{"compound": "Zr2HfS2Te4", "space_group": "#8", "method": "DFT-LDA", "electronic density of states near the Fermi level (within about 0.4 eV) [states/eV per atom]": 0.293}